## body-centered cubic V, (110) slab, 10.5-Å-thick slab
PBEsol results
surface energy: 2.7 J/m²
experiment: V (bcc, Im-3m): mean surface energy 2.5 J/m²

## rhombohedral PbCdTe$_2$ [No. 166], (10$\bar{1}$0) slab, 7.8-Å-thick slab
LDA results
remark: doubtful: it includes the strain energy of another functional's geometry
surface energy: 0.4 J/m²

## D023 ZrAl$_3$, (100) slab, 6.0-Å-thick slab
EAM (force field) results
surface energy: 1.0 J/m²

## orthorhombic AlNbO$_4$ [No. 60], (010) slab, 16.9-Å-thick slab
r²SCAN results
surface energy: 1.3 J/m²

## monoclinic Bi$_2$Sb$_2$Se$_3$Te$_3$ [No. 8], (010) slab, 6.3-Å-thick slab
PET-OMat-S (machine-learned potential) results
surface energy: 0.2 J/m²

## rhombohedral Fe$_2$Ni$_3$ [No. 166], (10$\bar{1}$1) slab, 4.3-Å-thick slab
PBEsol results
surface energy: 2.7 J/m²

## wurtzite ZnS [P63mc], (10-10) surface, 13.1 Å film
PET-OMAD-S+D3(BJ) (machine-learned potential) results
surface energy: 0.7 J/m²

## SrPtAs [P63/mmc], (11-20) surface, 6.4 Å film
PBE results
surface energy: 0.9 J/m²

## trigonal CaCd$_2$P$_2$ [No. 164], (11$\bar{2}$0) slab, 8.6-Å-thick slab
PBEsol+D3(BJ) results
remark: doubtful: it includes the strain energy of another functional's geometry
surface energy: 1.1 J/m²

## AgZn2 [P63/mmc], (10-10) surface, 8.8 Å film
PBEsol results
surface energy: 1.1 J/m²

## Ag [Fm-3m], (001) surface, 12.2 Å film
vdW-DF results
surface energy: 0.8 J/m²
experiment: Ag (Fm-3m): mean surface energy 1.14 J/m² (crystal-vapor)

## antifluorite Ir$_2$P, (111) slab, 16.1-Å-thick slab
WC results
remark: doubtful: it includes the strain energy of another functional's geometry
surface energy: 2.1 J/m²

## vacancy-ordered double perovskite K$_2$PtBr$_6$, (111) slab, 12.2-Å-thick slab
PBE results
surface energy: 0.1 J/m²

## φ-AgIn$_2$, (101) slab, 6.5-Å-thick slab
revPBE results
remark: doubtful: it includes the strain energy of another functional's geometry
surface energy: 0.3 J/m²

## chalcopyrite AgGaS$_2$ [No. 122], (110) slab, 12.0-Å-thick slab
rSCAN results
remark: doubtful: it includes the strain energy of another functional's geometry
surface energy: 0.5 J/m²

## cubic Al$_3$Co [No. 221], (111) slab, 10.8-Å-thick slab
LDA results
surface energy: 1.0 J/m²

## cubic Mn$_3$Ge [No. 221], (111) slab, 6.2-Å-thick slab
PET-OMat-S (machine-learned potential) results
surface energy: 1.7 J/m²

## orthorhombic Zr$_4$CN [No. 65], (010) slab, 7.7-Å-thick slab
PET-MAD-S 1.6 (machine-learned potential) results
surface energy: 2.2 J/m²

## orthorhombic TiGeSi [No. 43], (010) slab, 10.8-Å-thick slab
PET-OMAD-S (machine-learned potential) results
surface energy: 1.9 J/m²

## KSb [P21/c], (010) surface, 14.2 Å film
PET-OMat-S (machine-learned potential) results
surface energy: 0.2 J/m²

## tetragonal TiNbRu$_2$ [No. 123], (110) slab, 6.5-Å-thick slab
r²SCAN results
remark: doubtful: it includes the strain energy of another functional's geometry
surface energy: 2.4 J/m²

## ZrGeO4 [I41/a], (001) surface, 13.2 Å film
optB88-vdW results
remark: doubtful: it includes the strain energy of another functional's geometry
surface energy: 1.2 J/m²

## orthorhombic HfTi$_3$ [No. 47], (110) slab, 9.7-Å-thick slab
PET-MAD-S 1.6 (machine-learned potential) results
remark: doubtful: the cells may differ in a second way, such as a distortion that only some of them made, so their differences needn't come from the stated change
surface energy: 1.8 J/m²

## rhombohedral AgAuSSe [No. 160], (11$\bar{2}$0) slab, 6.0-Å-thick slab
PW91 results
remark: doubtful: it includes the strain energy of another functional's geometry
surface energy: 0.1 J/m²

## cubic LiPd$_2$Sn [No. 225], (110) slab, 6.6-Å-thick slab
PET-OMat-S (machine-learned potential) results
surface energy: 0.8 J/m²

## tetragonal CuAlTe$_2$ [No. 122], (110) slab, 8.6-Å-thick slab
revPBE results
remark: doubtful: it includes the strain energy of another functional's geometry
surface energy: 0.3 J/m²

## MoC [P63/mmc], (10-10) surface, 5.0 Å film
SevenNet-0 (machine-learned potential) results
surface energy: 2.1 J/m²

## rock-salt AlAs [Fm-3m], (001) surface, 15.8 Å film
MS2 results
remark: doubtful: it includes the strain energy of another functional's geometry
surface energy: 0.5 J/m²

## hexagonal AgCd [No. 187], (11$\bar{2}$0) slab, 7.5-Å-thick slab
PET-MAD-S 1.6 (machine-learned potential) results
surface energy: 0.9 J/m²

## trigonal VGaSb [No. 151], (0001) slab, 4.6-Å-thick slab
PBEsol results
surface energy: 0.9 J/m²

## trigonal LuF$_3$ [No. 164], (11$\bar{2}$0) slab, 5.8-Å-thick slab
r²SCAN results
surface energy: 0.6 J/m²

## rhombohedral MgCdTe$_2$ [No. 160], (11$\bar{2}$0) slab, 6.9-Å-thick slab
PBEsol results
surface energy: 0.3 J/m²